hexagonal thallium(I) phosphate (P63)
functional: r2SCAN+rVV10
average volume per atom: 18.6 Å³/atom

rhombohedral KInCr2O8 (R-3)
functional: r2SCAN
LTC in the direction of easiest heat flow at 300 K from the phonon Boltzmann equation at the r2SCAN level: 1.77 W m⁻¹ K⁻¹
increase in κL from natural abundance to isotopically pure at 300 K in r2SCAN: 0.3 %